Relaxed structures from a DFT study of Mo on Ir's site at the 1/2⟨110⟩ 60° dislocation in Ir (Fm-3m)

They can include metastable forms and reference structures, such as a clean host or a free molecule. Learned potentials proposed many of the starting structures, and made any amorphous part.

The defect in the dipole's cell (Ir629Mo), relaxed in PBEsol with the first 417 atoms held:
630
Lattice="41.2196 0 -0.6772 1.2199 26.5685 0.7014 0 0 8.1259" pbc="T T T"
Ir 34.02 0.874 -0.262
Ir 29.19 1.041 -0.292
Ir 24.336 1.26 -0.314
Ir 38.848 0.854 -0.192
Ir 35.643 3.057 -0.193
Ir 30.854 3.17 -0.224
Ir 26.027 3.374 -0.24
Ir 32.51 5.323 -0.163
Ir 27.737 5.492 -0.171
Ir 22.82 5.698 -0.175
Ir 40.429 3.069 -0.131
Ir 37.247 5.254 -0.142
Ir 24.94 7.872 -0.109
Ir 20.484 8.04 -0.073
Ir 26.536 10.019 -0.053
Ir 16.011 7.983 0.024
Ir 21.998 10.23 -0.01
Ir 23.564 12.403 0.025
Ir 17.475 10.246 0.074
Ir 19.005 12.484 0.07
Ir 15.953 14.682 0.139
Ir 20.551 14.695 0.09
Ir 22.118 16.889 0.12
Ir 12.946 10.178 0.213
Ir 14.444 12.432 0.158
Ir 11.351 14.57 0.23
Ir 23.715 19.074 0.159
Ir 25.382 21.24 0.206
Ir 11.497 7.925 0.259
Ir 9.859 12.287 0.304
Ir 27.056 23.379 0.269
Ir 28.732 25.497 0.338
Ir 23.893 25.694 0.313
Ir 8.376 9.992 0.387
Ir 5.27 12.09 0.448
Ir 6.76 14.384 0.36
Ir 2.274 7.549 0.544
Ir 6.922 7.704 0.468
Ir 3.773 9.811 0.503
Ir 2.463 0.949 0.604
Ir 3.997 3.19 0.607
Ir 0.762 5.301 0.563
Ir 5.506 5.436 0.586
Ir 7.292 1.122 0.678
Ir 8.803 3.365 0.669
Ir 10.305 5.602 0.677
Ir 12.145 1.304 0.775
Ir 17.028 1.386 0.948
Ir 13.699 3.519 0.879
Ir 21.9 1.357 1.022
Ir 18.641 3.585 1.041
Ir 36.431 0.846 1.119
Ir 31.609 0.943 1.074
Ir 26.766 1.15 1.052
Ir 33.252 3.097 1.143
Ir 28.447 3.265 1.122
Ir 23.597 3.489 1.104
Ir 15.245 5.711 1.092
Ir 38.034 3.048 1.187
Ir 34.88 5.274 1.2
Ir 39.614 5.263 1.228
Ir 30.131 5.398 1.186
Ir 25.317 5.599 1.183
Ir 20.22 5.746 1.175
Ir 27.206 7.746 1.238
Ir 18.258 8.008 1.315
Ir 22.705 7.995 1.259
Ir 24.265 10.141 1.319
Ir 2.131 25.277 1.271
Ir 19.733 10.259 1.379
Ir 21.284 12.469 1.398
Ir 22.851 14.649 1.43
Ir 5.482 23.209 1.39
Ir 6.988 25.452 1.382
Ir 13.752 7.978 1.495
Ir 15.216 10.219 1.49
Ir 16.726 12.467 1.462
Ir 13.652 14.636 1.533
Ir 18.251 14.704 1.465
Ir 24.428 16.827 1.468
Ir 15.171 16.891 1.512
Ir 19.802 16.921 1.481
Ir 12.038 19.034 1.535
Ir 16.707 19.131 1.51
Ir 21.382 19.122 1.511
Ir 8.789 21.141 1.481
Ir 13.537 21.285 1.504
Ir 18.272 21.353 1.531
Ir 10.291 23.387 1.456
Ir 15.081 23.522 1.514
Ir 11.82 25.629 1.454
Ir 12.154 12.372 1.579
Ir 9.054 14.484 1.645
Ir 10.546 16.768 1.584
Ir 7.398 18.868 1.626
Ir 23.007 21.306 1.554
Ir 24.653 23.467 1.613
Ir 19.867 23.557 1.579
Ir 16.652 25.742 1.564
Ir 21.483 25.749 1.647
Ir 9.222 7.81 1.74
Ir 10.664 10.097 1.656
Ir 7.565 12.187 1.735
Ir 5.95 16.577 1.71
Ir 26.309 25.604 1.682
Ir 6.079 9.893 1.807
Ir 0.049 0.886 1.904
Ir 1.602 3.119 1.934
Ir 3.131 5.362 1.928
Ir 4.603 7.618 1.871
Ir 4.875 1.031 1.997
Ir 6.399 3.274 1.99
Ir 7.892 5.521 1.958
Ir 9.719 1.218 2.072
Ir 11.224 3.461 2.081
Ir 14.583 1.353 2.225
Ir 19.468 1.397 2.347
Ir 16.165 3.555 2.34
Ir 12.782 5.647 2.277
Ir 34.02 0.874 2.447
Ir 29.19 1.041 2.416
Ir 24.336 1.26 2.395
Ir 21.138 3.581 2.435
Ir 38.848 0.854 2.517
Ir 35.643 3.057 2.515
Ir 30.854 3.17 2.485
Ir 26.027 3.374 2.469
Ir 32.51 5.323 2.546
Ir 27.737 5.492 2.538
Ir 17.706 5.741 2.507
Ir 22.82 5.698 2.534
Ir 40.429 3.069 2.577
Ir 37.247 5.254 2.567
Ir 24.94 7.872 2.6
Ir 20.484 8.04 2.636
Ir 16.011 7.983 2.732
Ir 26.536 10.019 2.656
Ir 21.998 10.23 2.698
Ir 23.564 12.403 2.733
Ir 4.559 25.355 2.693
Ir 17.475 10.246 2.783
Ir 19.005 12.484 2.778
Ir 15.953 14.682 2.848
Ir 20.551 14.695 2.799
Ir 17.486 16.921 2.847
Ir 22.118 16.889 2.828
Ir 6.395 21.055 2.807
Ir 11.166 21.22 2.848
Ir 7.888 23.301 2.78
Ir 12.688 23.464 2.837
Ir 9.407 25.544 2.772
Ir 12.946 10.178 2.922
Ir 14.444 12.432 2.867
Ir 11.351 14.57 2.938
Ir 12.857 16.839 2.896
Ir 9.711 18.96 2.923
Ir 14.371 19.093 2.871
Ir 19.045 19.142 2.863
Ir 23.715 19.074 2.867
Ir 25.382 21.24 2.915
Ir 15.905 21.333 2.87
Ir 20.639 21.343 2.898
Ir 17.475 23.554 2.904
Ir 14.233 25.7 2.857
Ir 11.497 7.925 2.968
Ir 9.859 12.287 3.013
Ir 8.244 16.68 2.993
Ir 27.056 23.379 2.977
Ir 22.258 23.529 2.953
Ir 28.732 25.497 3.046
Ir 23.893 25.694 3.022
Ir 19.07 25.762 2.969
Ir 8.376 9.992 3.096
Ir 6.76 14.384 3.069
Ir 6.922 7.704 3.177
Ir 3.773 9.811 3.212
Ir 5.27 12.09 3.156
Ir 2.463 0.949 3.312
Ir 3.997 3.19 3.316
Ir 0.762 5.301 3.272
Ir 5.506 5.436 3.295
Ir 2.274 7.549 3.253
Ir 7.292 1.122 3.386
Ir 8.803 3.365 3.377
Ir 10.305 5.602 3.386
Ir 12.145 1.304 3.484
Ir 13.699 3.519 3.587
Ir 17.028 1.386 3.657
Ir 21.9 1.357 3.731
Ir 18.641 3.585 3.749
Ir 36.431 0.846 3.828
Ir 31.609 0.943 3.783
Ir 26.766 1.15 3.761
Ir 28.447 3.265 3.831
Ir 23.597 3.489 3.813
Ir 15.245 5.711 3.801
Ir 38.034 3.048 3.895
Ir 33.252 3.097 3.852
Ir 34.88 5.274 3.908
Ir 39.614 5.263 3.937
Ir 30.131 5.398 3.894
Ir 25.317 5.599 3.892
Ir 20.22 5.746 3.883
Ir 27.206 7.746 3.947
Ir 18.258 8.008 4.023
Ir 22.705 7.995 3.968
Ir 24.265 10.141 4.028
Ir 2.131 25.277 3.98
Ir 19.733 10.259 4.088
Ir 21.284 12.469 4.106
Ir 22.851 14.649 4.139
Ir 5.482 23.209 4.098
Ir 6.988 25.452 4.091
Ir 13.752 7.978 4.203
Ir 15.216 10.219 4.199
Ir 16.726 12.467 4.17
Ir 13.652 14.636 4.241
Ir 18.251 14.704 4.174
Ir 24.428 16.827 4.177
Ir 15.171 16.891 4.221
Ir 19.802 16.921 4.19
Ir 12.038 19.034 4.244
Ir 16.707 19.132 4.218
Ir 21.382 19.122 4.219
Ir 8.789 21.141 4.19
Ir 13.537 21.285 4.213
Ir 18.272 21.353 4.239
Ir 10.291 23.387 4.164
Ir 15.081 23.522 4.222
Ir 11.82 25.629 4.163
Ir 12.154 12.372 4.288
Ir 10.546 16.768 4.292
Ir 7.398 18.868 4.335
Ir 23.007 21.306 4.263
Ir 24.653 23.467 4.322
Ir 19.867 23.557 4.287
Ir 16.652 25.742 4.273
Ir 9.222 7.81 4.449
Ir 10.664 10.097 4.365
Ir 7.565 12.187 4.444
Ir 9.054 14.484 4.353
Ir 5.95 16.577 4.419
Ir 26.309 25.604 4.39
Ir 21.483 25.749 4.355
Ir 6.079 9.893 4.516
Ir 0.049 0.886 4.613
Ir 1.602 3.119 4.642
Ir 3.131 5.362 4.637
Ir 4.603 7.618 4.579
Ir 4.875 1.031 4.705
Ir 6.399 3.274 4.699
Ir 7.892 5.521 4.667
Ir 9.719 1.218 4.78
Ir 11.224 3.461 4.79
Ir 14.583 1.353 4.933
Ir 16.165 3.555 5.048
Ir 12.782 5.647 4.985
Ir 29.19 1.041 5.125
Ir 24.336 1.26 5.103
Ir 19.468 1.397 5.056
Ir 21.138 3.581 5.144
Ir 34.02 0.874 5.156
Ir 38.848 0.854 5.226
Ir 35.643 3.057 5.224
Ir 30.854 3.17 5.194
Ir 26.027 3.374 5.178
Ir 27.737 5.492 5.246
Ir 17.706 5.741 5.216
Ir 22.82 5.698 5.243
Ir 40.429 3.069 5.286
Ir 32.51 5.323 5.254
Ir 37.247 5.254 5.275
Ir 24.94 7.872 5.308
Ir 20.484 8.04 5.344
Ir 16.011 7.983 5.441
Ir 26.536 10.019 5.365
Ir 21.998 10.23 5.407
Ir 23.564 12.403 5.442
Ir 4.559 25.355 5.402
Ir 17.475 10.246 5.492
Ir 19.005 12.484 5.487
Ir 20.551 14.695 5.508
Ir 22.118 16.889 5.537
Ir 6.395 21.055 5.516
Ir 7.888 23.301 5.489
Ir 12.688 23.464 5.546
Ir 9.407 25.544 5.481
Ir 12.946 10.178 5.63
Ir 14.444 12.432 5.576
Ir 11.351 14.57 5.647
Ir 15.953 14.682 5.556
Ir 12.857 16.839 5.605
Ir 17.486 16.921 5.556
Ir 9.711 18.96 5.631
Ir 14.371 19.093 5.58
Ir 19.045 19.142 5.572
Ir 23.715 19.074 5.576
Ir 11.166 21.22 5.557
Ir 25.382 21.24 5.623
Ir 15.905 21.333 5.579
Ir 20.639 21.343 5.607
Ir 17.475 23.554 5.613
Ir 14.233 25.7 5.565
Ir 11.497 7.925 5.676
Ir 9.859 12.287 5.722
Ir 8.244 16.68 5.702
Ir 27.056 23.379 5.686
Ir 22.258 23.529 5.662
Ir 23.893 25.694 5.73
Ir 19.07 25.762 5.678
Ir 8.376 9.992 5.804
Ir 6.76 14.384 5.778
Ir 28.732 25.497 5.755
Ir 6.922 7.704 5.885
Ir 3.773 9.811 5.921
Ir 5.27 12.09 5.865
Ir 2.463 0.949 6.021
Ir 3.997 3.19 6.024
Ir 0.762 5.301 5.981
Ir 5.506 5.436 6.003
Ir 2.274 7.549 5.961
Ir 7.292 1.122 6.095
Ir 8.803 3.365 6.086
Ir 10.305 5.602 6.094
Ir 12.145 1.304 6.192
Ir 13.699 3.519 6.296
Ir 17.028 1.386 6.366
Ir 21.9 1.357 6.439
Ir 36.431 0.846 6.537
Ir 31.609 0.943 6.492
Ir 26.766 1.15 6.47
Ir 28.447 3.265 6.539
Ir 23.597 3.489 6.521
Ir 18.641 3.585 6.458
Ir 15.245 5.711 6.509
Ir 38.034 3.048 6.604
Ir 33.252 3.097 6.561
Ir 34.88 5.274 6.617
Ir 39.614 5.263 6.645
Ir 30.131 5.398 6.603
Ir 25.317 5.599 6.6
Ir 20.22 5.746 6.592
Ir 27.206 7.746 6.655
Ir 18.258 8.008 6.732
Ir 22.705 7.995 6.677
Ir 24.265 10.141 6.737
Ir 2.131 25.277 6.689
Ir 19.733 10.259 6.796
Ir 21.284 12.469 6.815
Ir 22.851 14.649 6.848
Ir 5.482 23.209 6.807
Ir 6.988 25.452 6.799
Ir 13.752 7.978 6.912
Ir 15.216 10.219 6.908
Ir 16.726 12.467 6.879
Ir 18.251 14.704 6.882
Ir 24.428 16.827 6.886
Ir 15.171 16.891 6.929
Ir 19.802 16.921 6.899
Ir 16.707 19.132 6.927
Ir 21.382 19.122 6.928
Ir 8.789 21.141 6.899
Ir 13.537 21.285 6.922
Ir 18.272 21.353 6.948
Ir 10.291 23.387 6.873
Ir 15.081 23.522 6.931
Ir 11.82 25.629 6.871
Ir 12.154 12.372 6.997
Ir 13.652 14.636 6.95
Ir 10.546 16.768 7.001
Ir 7.398 18.868 7.043
Ir 12.038 19.034 6.952
Ir 23.007 21.306 6.971
Ir 24.653 23.467 7.03
Ir 19.867 23.557 6.996
Ir 16.652 25.742 6.982
Ir 10.664 10.097 7.074
Ir 9.054 14.484 7.062
Ir 5.95 16.577 7.128
Ir 26.309 25.604 7.099
Ir 21.483 25.749 7.064
Ir 9.222 7.81 7.158
Ir 6.079 9.893 7.224
Ir 7.565 12.187 7.153
Ir 0.049 0.886 7.322
Ir 3.131 5.362 7.346
Ir 4.603 7.618 7.288
Ir 4.875 1.031 7.414
Ir 1.602 3.119 7.351
Ir 6.399 3.274 7.407
Ir 7.892 5.521 7.376
Ir 9.719 1.218 7.489
Ir 11.224 3.461 7.498
Ir 14.583 1.353 7.642
Ir 12.782 5.647 7.694
Ir 19.468 1.397 7.765
Ir 16.165 3.555 7.757
Ir 21.138 3.581 7.852
Ir 17.706 5.741 7.925
Ir 4.559 25.355 8.11
Ir 6.395 21.055 8.225
Ir 7.888 23.301 8.198
Ir 9.407 25.544 8.19
Ir 12.857 16.839 8.313
Ir 17.486 16.921 8.265
Ir 9.711 18.96 8.34
Ir 14.371 19.093 8.289
Ir 19.045 19.142 8.28
Ir 11.166 21.22 8.266
Ir 15.905 21.333 8.287
Ir 20.639 21.343 8.316
Ir 12.688 23.464 8.254
Ir 17.475 23.554 8.321
Ir 14.233 25.7 8.274
Ir 8.244 16.68 8.411
Ir 22.258 23.529 8.371
Ir 19.07 25.762 8.387
Ir 34.148 7.5 -0.119
Ir 38.822 7.467 -0.115
Ir 29.503 7.642 -0.119
Ir 35.734 9.699 -0.085
Ir 40.366 9.703 -0.111
Ir 31.114 9.809 -0.073
Ir 37.29 11.908 -0.064
Ir 38.823 14.135 -0.053
Ir 40.342 16.38 -0.076
Ir 41.804 18.628 -0.055
Ir 32.685 11.969 -0.034
Ir 28.116 12.181 -0.007
Ir 34.267 14.168 0.003
Ir 29.707 14.348 0.036
Mo 35.824 16.381 0.031
Ir 25.145 14.57 0.064
Ir 31.282 16.506 0.081
Ir 26.725 16.739 0.107
Ir 32.85 18.65 0.14
Ir 37.322 18.577 0.092
Ir 28.336 18.902 0.157
Ir 35.23 20.874 0.219
Ir 30.181 21.046 0.209
Ir 40.239 20.882 0.267
Ir 36.834 23.018 0.339
Ir 31.901 23.156 0.285
Ir 3.664 16.477 0.446
Ir 38.465 25.215 0.426
Ir 33.596 25.28 0.364
Ir 2.17 14.211 0.516
Ir 41.781 23.073 0.463
Ir 0.669 11.954 0.553
Ir 36.483 7.47 1.238
Ir 41.158 7.497 1.235
Ir 31.819 7.557 1.234
Ir 33.422 9.736 1.277
Ir 38.051 9.683 1.257
Ir 28.818 9.903 1.289
Ir 34.993 11.931 1.307
Ir 39.587 11.918 1.266
Ir 30.398 12.072 1.335
Ir 36.541 14.144 1.327
Ir 41.1 14.164 1.257
Ir 38.078 16.356 1.333
Ir 3.973 20.985 1.344
Ir 25.84 12.298 1.363
Ir 31.982 14.237 1.375
Ir 27.429 14.464 1.405
Ir 33.56 16.398 1.4
Ir 29.008 16.629 1.45
Ir 39.551 18.616 1.4
Ir 35.07 18.565 1.463
Ir 30.611 18.78 1.506
Ir 26.034 19 1.513
Ir 32.65 20.935 1.566
Ir 37.774 20.859 1.581
Ir 27.772 21.152 1.564
Ir 29.473 23.273 1.63
Ir 34.346 23.049 1.657
Ir 39.318 23.041 1.737
Ir 36.027 25.221 1.743
Ir 31.162 25.384 1.703
Ir 4.465 14.287 1.795
Ir 40.91 25.241 1.844
Ir 1.461 9.747 1.895
Ir 2.971 12.011 1.86
Ir 1.387 16.411 1.885
Ir 2.839 18.654 1.852
Ir 1.48 20.938 2.42
Ir 34.148 7.499 2.59
Ir 38.821 7.47 2.594
Ir 29.502 7.64 2.589
Ir 35.733 9.694 2.623
Ir 40.366 9.703 2.597
Ir 31.114 9.809 2.636
Ir 40.35 16.38 2.642
Ir 37.294 11.892 2.651
Ir 32.693 11.984 2.674
Ir 28.116 12.18 2.702
Ir 38.818 14.136 2.661
Ir 34.264 14.16 2.713
Ir 29.706 14.346 2.744
Ir 35.823 16.353 2.708
Ir 41.807 18.631 2.655
Ir 3.047 23.115 2.666
Ir 25.144 14.57 2.772
Ir 31.271 16.51 2.799
Ir 26.726 16.739 2.817
Ir 37.296 18.591 2.8
Ir 32.852 18.643 2.85
Ir 28.334 18.902 2.866
Ir 35.251 20.889 2.935
Ir 30.18 21.047 2.918
Ir 40.238 20.88 2.977
Ir 36.845 23.031 3.049
Ir 31.901 23.155 2.994
Ir 5.106 18.754 3.079
Ir 38.467 25.218 3.134
Ir 33.596 25.279 3.073
Ir 2.171 14.21 3.225
Ir 3.663 16.477 3.156
Ir 41.779 23.073 3.171
Ir 0.67 11.952 3.261
Ir 36.483 7.468 3.947
Ir 41.16 7.496 3.943
Ir 31.819 7.558 3.943
Ir 33.421 9.737 3.985
Ir 38.051 9.682 3.967
Ir 28.818 9.904 3.998
Ir 34.993 11.93 4.018
Ir 39.592 11.915 3.975
Ir 30.4 12.072 4.043
Ir 36.541 14.133 4.049
Ir 41.102 14.157 3.964
Ir 25.84 12.299 4.071
Ir 31.985 14.241 4.084
Ir 27.428 14.464 4.114
Ir 33.557 16.402 4.117
Ir 38.073 16.359 4.051
Ir 39.542 18.614 4.106
Ir 3.972 20.985 4.052
Ir 29.009 16.629 4.16
Ir 35.075 18.573 4.178
Ir 30.61 18.784 4.214
Ir 26.033 19.001 4.222
Ir 32.658 20.938 4.274
Ir 37.77 20.864 4.29
Ir 27.771 21.152 4.273
Ir 29.472 23.273 4.339
Ir 39.318 23.044 4.446
Ir 34.352 23.051 4.366
Ir 31.16 25.385 4.412
Ir 4.466 14.286 4.503
Ir 36.027 25.222 4.452
Ir 1.461 9.748 4.604
Ir 2.971 12.011 4.569
Ir 1.387 16.41 4.595
Ir 2.841 18.654 4.56
Ir 40.909 25.242 4.553
Ir 1.478 20.937 5.127
Ir 34.148 7.499 5.299
Ir 38.821 7.471 5.301
Ir 29.502 7.64 5.297
Ir 35.734 9.693 5.333
Ir 40.367 9.703 5.307
Ir 31.114 9.809 5.344
Ir 37.296 11.889 5.344
Ir 40.352 16.379 5.331
Ir 32.693 11.985 5.387
Ir 28.116 12.18 5.41
Ir 38.819 14.138 5.364
Ir 34.263 14.162 5.421
Ir 41.804 18.632 5.362
Ir 3.047 23.115 5.375
Ir 29.706 14.346 5.453
Ir 25.144 14.57 5.481
Ir 35.815 16.363 5.476
Ir 31.272 16.507 5.491
Ir 26.727 16.739 5.523
Ir 32.853 18.641 5.549
Ir 37.296 18.595 5.511
Ir 28.335 18.902 5.575
Ir 35.249 20.887 5.629
Ir 30.182 21.047 5.627
Ir 40.238 20.884 5.684
Ir 31.901 23.155 5.702
Ir 5.106 18.754 5.789
Ir 36.842 23.033 5.757
Ir 38.466 25.217 5.844
Ir 33.596 25.279 5.78
Ir 2.171 14.21 5.934
Ir 3.663 16.477 5.862
Ir 41.78 23.073 5.88
Ir 0.67 11.952 5.972
Ir 36.483 7.469 6.656
Ir 41.158 7.497 6.652
Ir 31.819 7.557 6.651
Ir 33.422 9.737 6.692
Ir 38.051 9.682 6.678
Ir 28.817 9.903 6.706
Ir 34.994 11.933 6.727
Ir 39.587 11.918 6.683
Ir 41.1 14.164 6.672
Ir 30.398 12.071 6.75
Ir 25.84 12.299 6.78
Ir 36.539 14.145 6.762
Ir 31.982 14.237 6.794
Ir 27.428 14.464 6.823
Ir 33.556 16.401 6.84
Ir 38.07 16.365 6.768
Ir 39.55 18.62 6.812
Ir 3.973 20.985 6.761
Ir 29.009 16.63 6.87
Ir 35.067 18.571 6.903
Ir 30.612 18.779 6.921
Ir 26.034 19 6.931
Ir 32.653 20.935 6.98
Ir 37.767 20.862 6.996
Ir 27.772 21.152 6.981
Ir 29.473 23.273 7.048
Ir 34.348 23.051 7.076
Ir 31.162 25.385 7.12
Ir 4.465 14.287 7.212
Ir 39.317 23.041 7.155
Ir 36.028 25.221 7.162
Ir 1.461 9.747 7.313
Ir 2.971 12.011 7.277
Ir 1.386 16.412 7.305
Ir 2.839 18.654 7.269
Ir 40.909 25.241 7.262
Ir 1.479 20.936 7.837
Ir 3.047 23.114 8.083
Ir 5.105 18.754 8.497
